Crystal  System  Theory  Remark  Result
Ru substituting for Si at the (114)[1-10] symmetric tilt grain boundary in C11b MoSi2  substituting on the most open Si site, one solute atom per 0.81 nm²  r²SCAN  not checked against measurements; may not be fully relaxed; the solute relaxes over 1 Å off that site  segregation energy relative to a substitutional site in bulk MoSi2 (negative = favorable segregation) -3.25 eV
Sb substituting for Si at the coincidence interface of tetragonal MoSi2(110) with Ta-terminated WC-type TaN(0001)  substituting on the most open Si site, one solute atom per 0.71 nm², matched at 4:9 surface cells, rotated by 0.1°, TaN strained by 2.8% and 2.5%  r²SCAN  not checked against measurements; an idealized interface, with no sites tried inside the TaN  segregation energy relative to a substitutional site in bulk MoSi2 (negative = favorable segregation) -0.22 eV
Ru at a Mo site of the coincidence interface joining the (110) face of tetragonal MoSi2 to the (0001) face of β-Si3N4  areal solute density 1/0.53 nm⁻², commensurate 3:1 surface cells, θ = 29.9°, ε(Si3N4) = 3.1%, 2.8%  r²SCAN  not checked against measurements; an idealized interface, with no sites tried inside the Si3N4  E_seg,min (from a substitutional site in bulk MoSi2, negative if bound) -2.40 eV
boron substituted on an Si site at the coincidence interface of tetragonal MoSi2(110) with titanium(0001)  one impurity atom per 0.71 nm², near-coincidence match of 4:9 surface cells, in-plane rotation 0.1°, misfit accommodated by straining the titanium 2.8% and 2.5%  r²SCAN  not checked against measurements; an idealized interface, with no sites tried inside the Ti; a lower structure may exist; a lower, rearranged form isn't counted; the solute relaxes over 1 Å off that site  E_seg,min (from a substitutional site in bulk MoSi2, negative if bound) -1.10 eV
As substituting for Si at the metastable form of the coincidence interface of tetragonal MoSi2(110) with O-terminated α-quartz SiO2(0001)  areal solute density 1/1.59 nm⁻², commensurate 9:7 surface cells, θ = 19°, ε(SiO2) = 4.4%, 4%  RPBE  not checked against measurements; an idealized interface, with no sites tried inside the SiO2; the partner has distorted; the clean interface may be only metastable  E_seg,min (from a substitutional site in bulk MoSi2, negative if bound) -0.94 eV
Cu atom replacing Mo at the coincident-lattice interface between tetragonal MoSi2(110) and the Si-terminated (111) face of 3C-SiC  solute occupying an Mo site 1.4 Å from the interface plane, one per 0.71 nm², surface cells matched 4:9, rotated by 0.1°, SiC strained -2% and -2.3%  r²SCAN  not checked against measurements; an idealized interface, with no sites tried inside the SiC  segregation energy relative to a substitutional site in bulk MoSi2 (negative = favorable segregation) -1.41 eV
Si-site S substitution at the coincidence interface joining tetragonal MoSi2(110) to N-terminated wurtzite AlN(000-1)  areal solute density 1/0.71 nm⁻², commensurate 4:9 surface cells, θ = 0.1°, ε(AlN) = -2.8%, -3.1%  PBEsol  not checked against measurements; an idealized interface, with no sites tried inside the AlN  E_seg,min (from a substitutional site in bulk MoSi2, negative if bound) -1.05 eV
C substituted for Si at the coincidence heterointerface between (110)-oriented tetragonal MoSi2 and (110)-oriented bcc Ta  one impurity atom per 1.06 nm², near-coincidence match of 3:7 surface cells, in-plane rotation 24.7°, misfit accommodated by straining the tantalum 1.4% and -3.1%  r²SCAN  not checked against measurements; an idealized interface, with no sites tried inside the Ta; the solute relaxes over 1 Å off that site  E_seg,min (from a substitutional site in bulk MoSi2, negative if bound) -2.00 eV